DFT-LDA predicts that Ca$_{2}$MgPt$_{4}$Al$_{3}$ (P$\bar{4}$m2, no. 115) (remark: doubtful: it includes the strain energy of another functional's geometry) has an enthalpy of formation of -0.96 eV atom⁻¹.

MACE-MPA-0 (machine-learned potential) gives Sr$_{3}$SiS (Pm$\bar{3}$m, no. 221) an enthalpy of formation of -0.72 eV atom⁻¹.

MACE-MPA-0 (machine-learned potential) predicts that Mn$_{2}$Fe$_{5}$Ni$_{3}$ (P2/m, no. 10) has an enthalpy of formation of 0.01 eV atom⁻¹.

DFT (PBEsol) predicts that Cd4ZnGaN2 (P-6m2) has an enthalpy of formation of 0.47 eV atom⁻¹.